According to r2SCAN+U+rVV10, trigonal CoAs2O6 (space group P-31m) has a shear modulus G of 90 GPa and a tensile modulus of 231 GPa.